| formula | case | functional | remark | segregation energy at the most stable site, relative to the most stable site in bulk Ru (negative = bound) [eV] |
|---|---|---|---|---|
| Al-containing (21-31) twin boundary (TB) in HCP Ru | solute coverage of 1.07 nm⁻² | PBEsol | the same calculation in r2SCAN missed its lab check | -0.65 |